Computed values

crystal  symmetry  case  functional  G [GPa]  Young modulus [GPa]
BeB2O4  Pm  -  r²SCAN  137  326
geikielite (magnesium titanium trioxide)  R-3  -  r²SCAN  95.1  242
Sc3SiN  Pm-3m  -  r²SCAN  92  221
BaMnSn  P4/nmm  -  r²SCAN  23  56
NbVC2  R-3m  no spin  r²SCAN  217  529
niobium monohydride  Cccm  -  r²SCAN  68  182
RbFe2Cl2F5  Cmcm  -  r2SCAN+rVV10  19.2  47.8
U2Si  P6/mmm  -  r²SCAN  37  102
Mo4CrGeB2  I4/mcm  -  r²SCAN  136  348
Hf2CH  P3m1  -  r²SCAN  118  291
ZnIn4P4S  R3m  -  r2SCAN+rVV10  33  85
9R-barium metagermanate  -  -  r²SCAN  75  189